{"formula": "tantalum rhodium silicide (TaRhSi)", "sg": "Pnma", "case": "electron transport", "xc": "HSE06+SOC", "Seebeck coefficient S at room temperature and doping concentration 1e+18 cm⁻³ [uV/K]": 9, "Seebeck coefficient S at room temperature and doping concentration 1e+19 cm⁻³ [uV/K]": 9, "Seebeck coefficient S at room temperature and doping concentration 1e+20 cm⁻³ [uV/K]": 8, "Seebeck coefficient S at room temperature and doping concentration 1e+21 cm⁻³ [uV/K]": -11}
{"formula": "ordered Ba0.5Ca0.5CrO4", "sg": "P-3m1", "case": "valence-band holes", "xc": "r2SCAN+SOC", "Seebeck coefficient S at room temperature and doping concentration 1e+18 cm⁻³ [uV/K]": 668, "Seebeck coefficient S at room temperature and doping concentration 1e+19 cm⁻³ [uV/K]": 470, "Seebeck coefficient S at room temperature and doping concentration 1e+20 cm⁻³ [uV/K]": 274, "Seebeck coefficient S at room temperature and doping concentration 1e+21 cm⁻³ [uV/K]": 99}
{"formula": "barium aluminum phosphide (Ba3Al2P4)", "sg": "C2/c", "case": "valence-band holes", "xc": "HSE06+SOC", "Seebeck coefficient S at room temperature and doping concentration 1e+18 cm⁻³ [uV/K]": 479, "Seebeck coefficient S at room temperature and doping concentration 1e+19 cm⁻³ [uV/K]": 285, "Seebeck coefficient S at room temperature and doping concentration 1e+20 cm⁻³ [uV/K]": 123, "Seebeck coefficient S at room temperature and doping concentration 1e+21 cm⁻³ [uV/K]": 43}
{"formula": "Cu3POSe3", "sg": "Cm", "case": "holes", "xc": "r2SCAN+SOC", "remark": "The undoped crystal's own electrons and holes change the coefficient by 10 μV/K or more up to 10¹⁸ per cm³ at 600 K and up to 10¹⁹ at 900 K, and the second set's often at heavier doping and lower temperature too. Those values, of which some even have their sign reversed, hang on the gap, and on giving electrons and holes the same relaxation time. r2SCAN usually makes a gap too narrow. HSE06 gives these bands a gap of 1.28 eV", "Seebeck coefficient S at room temperature and doping concentration 1e+18 cm⁻³ [uV/K]": 452, "Seebeck coefficient S at room temperature and doping concentration 1e+19 cm⁻³ [uV/K]": 258, "Seebeck coefficient S at room temperature and doping concentration 1e+20 cm⁻³ [uV/K]": 100, "Seebeck coefficient S at room temperature and doping concentration 1e+21 cm⁻³ [uV/K]": 36}
{"formula": "Mg2SiO4", "sg": "Fd-3m", "case": "holes", "xc": "HSE06+SOC", "Seebeck coefficient S at room temperature and doping concentration 1e+18 cm⁻³ [uV/K]": 841, "Seebeck coefficient S at room temperature and doping concentration 1e+19 cm⁻³ [uV/K]": 643, "Seebeck coefficient S at room temperature and doping concentration 1e+20 cm⁻³ [uV/K]": 445, "Seebeck coefficient S at room temperature and doping concentration 1e+21 cm⁻³ [uV/K]": 248}
{"formula": "NASICON-type NTP", "case": "electron transport", "xc": "r2SCAN+SOC", "remark": "The electrons are so heavy that they may hop rather than move in bands, which the calculation assumes", "Seebeck coefficient S at room temperature and doping concentration 1e+18 cm⁻³ [uV/K]": -763, "Seebeck coefficient S at room temperature and doping concentration 1e+19 cm⁻³ [uV/K]": -565, "Seebeck coefficient S at room temperature and doping concentration 1e+20 cm⁻³ [uV/K]": -366, "Seebeck coefficient S at room temperature and doping concentration 1e+21 cm⁻³ [uV/K]": -170}
{"formula": "Ag2HgSiTe3Se", "sg": "Cm", "case": "holes", "xc": "HSE06+SOC", "Seebeck coefficient S at room temperature and doping concentration 1e+18 cm⁻³ [uV/K]": 364, "Seebeck coefficient S at room temperature and doping concentration 1e+19 cm⁻³ [uV/K]": 186, "Seebeck coefficient S at room temperature and doping concentration 1e+20 cm⁻³ [uV/K]": 76, "Seebeck coefficient S at room temperature and doping concentration 1e+21 cm⁻³ [uV/K]": 42}
{"formula": "cadmium beryllium telluride (Cd3BeTe4)", "sg": "P-43m", "case": "electron transport", "xc": "HSE06+SOC", "Seebeck coefficient S at room temperature and doping concentration 1e+18 cm⁻³ [uV/K]": -237, "Seebeck coefficient S at room temperature and doping concentration 1e+19 cm⁻³ [uV/K]": -84, "Seebeck coefficient S at room temperature and doping concentration 1e+20 cm⁻³ [uV/K]": -24}
{"formula": "M-niobia", "sg": "I4/mmm", "case": "electron transport", "xc": "r2SCAN+SOC", "Seebeck coefficient S at room temperature and doping concentration 1e+18 cm⁻³ [uV/K]": -422, "Seebeck coefficient S at room temperature and doping concentration 1e+19 cm⁻³ [uV/K]": -230, "Seebeck coefficient S at room temperature and doping concentration 1e+20 cm⁻³ [uV/K]": -75}
{"formula": "Bi2O2Se3Sr2", "sg": "C2/m", "case": "valence-band holes", "xc": "HSE06+SOC", "Seebeck coefficient S at room temperature and doping concentration 1e+18 cm⁻³ [uV/K]": 418, "Seebeck coefficient S at room temperature and doping concentration 1e+19 cm⁻³ [uV/K]": 230, "Seebeck coefficient S at room temperature and doping concentration 1e+20 cm⁻³ [uV/K]": 106, "Seebeck coefficient S at room temperature and doping concentration 1e+21 cm⁻³ [uV/K]": 34}
{"formula": "rhombohedral pyrochlore La3O14Sb3Zn2", "case": "electron transport", "xc": "r2SCAN+SOC", "Seebeck coefficient S at room temperature and doping concentration 1e+18 cm⁻³ [uV/K]": -370, "Seebeck coefficient S at room temperature and doping concentration 1e+19 cm⁻³ [uV/K]": -183, "Seebeck coefficient S at room temperature and doping concentration 1e+20 cm⁻³ [uV/K]": -54}
{"formula": "rock-salt strontium monoselenide", "sg": "Fm-3m", "case": "valence-band holes", "xc": "HSE06+SOC", "Seebeck coefficient S at room temperature and doping concentration 1e+18 cm⁻³ [uV/K]": 495, "Seebeck coefficient S at room temperature and doping concentration 1e+19 cm⁻³ [uV/K]": 300, "Seebeck coefficient S at room temperature and doping concentration 1e+20 cm⁻³ [uV/K]": 126, "Seebeck coefficient S at room temperature and doping concentration 1e+21 cm⁻³ [uV/K]": 37}